Simulation summary

Be₂CdZnO₄ in #156 by AM05 => reciprocal of the direction-averaged inverse hole effective mass 0.820 m0
Cd6ZnS7 in R3m by PET-OMat-S (machine-learned potential) => ΔHf -0.66 eV atom⁻¹
LaAl₂SiSn in #156 by DFT (LDA) => ΔHf -0.36 eV atom⁻¹
K2CsOBr in P4/mmm by GAM (remark: without LO-TO splitting) => highest optical phonon frequency at Γ 212 cm-1
C3BrN in P21/m by HSE06+D3 => average volume per atom 20.4 A^3/atom
Au₂InSn₂Sb in #115 by PET-OMAD-S (machine-learned potential) (remark: without LO-TO splitting) => highest optical phonon frequency at Γ 137 cm-1
WRh₅ in #189 by DFT-PBEsol (remark: without LO-TO splitting) => highest optical phonon frequency at Γ 253 cm-1
BaZn₂AgGe in #107 by DFT-PBEsol => C33 88.28 GPa, C44 34.99 GPa, unscreened plasma energy averaged over polarisation directions 4.935 eV, ab-plane unscreened plasma frequency 4.856 eV, c-axis Drude plasma frequency 5.089 eV, direction-averaged ρλ 15.03 10⁻¹⁶ Ω m²
ZnSe, P = 1 GPa by DFT (r2SCAN) => ⟨ε∞⟩ 6.390, static refractive index n(0) averaged over directions 2.528, birefringence Δn (ne − no) 0.000 [experiment: ZnSe (cubic, F-43m) at ambient pressure: refractive index = 2.6 (single crystal, at 633 nm); ZnSe (zincblende, F-43m) at ambient pressure: electronic permittivity = 6.2 (300 K)]
ZrTi3Au4 in P4mm by DFT (r2SCAN) => ρ(300 K) 20.7 μΩ·cm
TiHg in #51 by MACE-MPA-0 (machine-learned potential) (remark: without LO-TO splitting) => highest optical phonon frequency at Γ 183 cm-1
Mn3CrRu4 in Im-3m by DFT-PBEsol => incompressibility 252 GPa
K₂PbSe₂ in #164 by DFT (r2SCAN) => ΔHf -0.96 eV atom⁻¹
InAl₃N₄ in #6 by DFT-PBEsol => reciprocal of the direction-averaged inverse hole effective mass 0.695 m0, isotropic shear modulus μ (Hill approximation) 96.16 GPa, E_Hill 245.3 GPa, VRH Poisson's ratio 0.276, theoretical Vickers hardness (Hv, empirical model) 14.52 GPa
YAlO3 in R32 by DFT (r2SCAN) (remark: without LO-TO splitting) => highest optical phonon frequency at Γ 716 cm-1
InGaAlAs3 in P3m1, +3% uniaxial strain along [0001], other dimensions held by PBEsol+D3(BJ) => ΔE vs. the undeformed cell 8.710 meV per atom, uniaxial stress (tension positive) 3.900 GPa
TaNb₂W₂Mo in #38 by DFT (r2SCAN) => electron-phonon coupling constant λ 0.345, mean free path of electrons at room temperature 11.71 nm
CaGa₂Se₂Te₂ in #66 by DFT (r2SCAN) => electron band mass 0.34 m0
Ga₂NP in #31 by hybrid DFT (HSE06) => theoretical energy band gap 0.35 eV
Mg3HgTe4 in P-43m, at 2 GPa by DFT (r2SCAN) (remark: without LO-TO splitting) => highest optical phonon frequency at Γ 283 cm-1
Sr₂CaSe₃ in #164 by MACE-MPA-0 (machine-learned potential) => average volume per atom 29.7 A^3/atom
TiPtAg in #107 by HSE12s (remark: without LO-TO splitting) => highest optical phonon frequency at Γ 248 cm-1
CsRb₂KI₄ in #65 by DFT (r2SCAN) => reciprocal of the direction-averaged inverse hole effective mass 1.232 m0, highest Γ-point phonon frequency of the simulation cell 104.4 cm-1, energy of mixing ΔE_mix (reference states: Rb₃KI₄ and Cs₃KI₄, both in space group Cmmm) -1.162 meV per atom
TaRe₂MoP₄ in #156 by PET-OMAD-S (machine-learned potential) (remark: without LO-TO splitting) => highest optical phonon frequency at Γ 427 cm-1
CaCoRuGe2 in I-4m2 by HISS (remark: without LO-TO splitting) => highest optical phonon frequency at Γ 329 cm-1
Ti₄Ni₄In₂BiSb in #82 by vdW-DF3-opt2 => average volume per atom 17.4 A^3/atom
ScIrCoIn in #216 by PET-OMat-S (machine-learned potential) => average volume per atom 16.1 A^3/atom
Al₄InP₄Sb in #82 by PET-MAD-S 1.6 (machine-learned potential) => isotropic shear modulus μ (Hill approximation) 38.35 GPa, E_Hill 96.87 GPa, C11 110.4 GPa, C12 41.96 GPa, C13 51.34 GPa, C33 102.8 GPa
Ta₂TiNb₃ in #166 by DFT-PBEsol => DOS within ~0.2 eV of EF 1.080 states/eV per atom, isotropic shear modulus μ (Hill approximation) 55.05 GPa, E_Hill 150.0 GPa, C11 272.2 GPa, C12 151.8 GPa, C13 140.8 GPa
PdCd₂ in #164 by DFT-PBEsol => elastic-constant Debye temperature TD 177.1 K
TiP-type ZrAs in P63/mmc by hybrid DFT (HSE06) => DOS within ~0.2 eV of EF 0.243 states/eV per atom
CaGe₂Al₂ in #129 by DFT (r2SCAN) => DOS within ~0.2 eV of EF 0.306 states/eV per atom